crystal, system, functional, remark, "reaction energy relative to isolated adsorbed species, without coadsorbate interactions [eV]"
surface reaction CH3C(O)NCH(ads) + O(ads) → CH3C(O)NC(ads) + OH(ads) on Ru(10-15), -, rev-vdW-DF2, not checked against measurements, -0.07
the reaction Si2H6* → 2 SiH3* on Mo(110) precovered with 10.7 F per nm², 1.12 nm² cell, r2SCAN+rVV10//rev-vdW-DF2, "not checked against measurements; the layer rearranges into a higher form than its reference, and a lower one may exist; an adsorbed state may be short-lived; it may split as it lands; the layer has a lower arrangement that the search missed", -3.32